DFT results

wurtzite AlN with Li on 4.17% of the cation sites and Ta on 4.17% of the cation sites, stress-free, one quasi-random Al44Li2Ta2N48 cell, lowest unconstrained path found for polarization reversal in 48 formula units / HSE06 on r2SCAN+rVV10 geometries (remark: not checked against measurements) / ferroelectric switching energy barrier 73.9 meV per formula unit
polar orthorhombic (Pca21) HfO2 with Y on 6.25% of the cation sites and H on 3.12% of the anion sites, σ = 0, one Hf30Y2O62H2 SQS supercell, coherent polarization reversal with polar/spacer layer exchange / r²SCAN (remark: not checked against measurements; another path to the same state is lower) / ferroelectric switching energy barrier 73.0 meV per formula unit
polar orthorhombic HfO2 (space group Pca2_1) with 6.25% of the cations replaced by Al and 3.12% by W, zero external stress, single Hf29Al2WO64 SQS cell, concerted ferroelectric switching via tetragonal geometry / HSE06 on r2SCAN+rVV10 geometries (remark: not checked against measurements; the tetragonal structure is distorted) / ferroelectric switching energy barrier 35.9 meV per formula unit
La-doped polar orthorhombic ZrO2 (Pca2₁) with La on 6.25% of cation sites and charge-compensating vacancies on 1.56% of O sites, (001) thin film, in-plane biaxial strain +1%, one Zr30La2O63 quasirandom supercell, homogeneous ferroelectric switching with the path passing through the tetragonal polymorph / HSE06 on r2SCAN+rVV10 geometries (remark: not checked against measurements; the tetragonal structure is distorted) / ferroelectric switching energy barrier 37.6 meV per formula unit
Ce-substituted Pca2₁ ZrO2, 12.5% of cation sites, uniform switching with polar-spacer interchange, (111) film, ε_biax = -2%, one quasirandom Zr28Ce4O64 cell / HSE06 on r2SCAN+rVV10 geometries (remark: not checked against measurements) / ferroelectric switching energy barrier 11.0 meV per formula unit
Sc-doped polar orthorhombic ZrO2 (Pca2₁) with Sc on 12.5% of cation sites and charge-compensating vacancies on 3.12% of O sites, (001) film, εxx = εyy = +2%, single SQS cell (Zr28Sc4O62), lowest unconstrained switching pathway found, 32 f.u. switched / HSE06 on r2SCAN+rVV10 geometries (remark: not checked against measurements; the polar phase is strongly distorted; its saddle is one of uniform reversal) / ferroelectric switching energy barrier 14.0 meV per formula unit
wurtzite ZnO with Li on 4.17% of the cation sites and B on 4.17% of the cation sites, stress-free, one quasi-random Zn44Li2B2O48 cell, uniform polarization reversal through the layered hexagonal structure / DFT-LDA (remark: not checked against measurements) / ferroelectric switching energy barrier 139.3 meV per formula unit / reaction energy of polarization switching, E_final − E_initial, without dopant rearrangement -2.3 meV per formula unit / Ps = ΔP/2 along the c axis 90.7 μC cm⁻²
(Be, Ti)-codoped w-GaN with Be on 16.7% and Ti on 16.7% of cation sites, cell relaxed to zero stress, single Ga32Be8Ti8N48 SQS, all units switched together via the layered hexagonal phase / r2SCAN+rVV10 (remark: not checked against measurements) / ferroelectric switching energy barrier 311.1 meV per formula unit / reaction energy of polarization switching, E_final − E_initial, without dopant rearrangement 0.4 meV per formula unit / Ps = ΔP/2 along the c axis 134.1 μC cm⁻²